DFT results

hybrid DFT (HSE06) predicts that La replacing Y (site 1 of 3) in Y3Sc2In2N7 (R3m) (site fraction 1/9) (remark: doubtful: it includes the strain energy of another functional's geometry) has a substitutional energy of 1.57 eV.
BEEF-vdW gives Fe replacing vanadium (site 3 of 5) in V11Ru (C2/m) (site fraction 1/22) (remark: doubtful: it includes the strain energy of another functional's geometry) a substitutional energy of -0.48 eV.
rMS-RPBEl gives Au substituting for Ag in Ag2HgSe2 (P-1) (1 in 14) (remark: doubtful: it includes the strain energy of another functional's geometry) a substitutional energy of 0.00 eV.
DFT (PBEsol) gives Sb replacing As in Sc3AsTe3 (P2_1/m) (site fraction 1/4) a substitutional energy of 0.99 eV.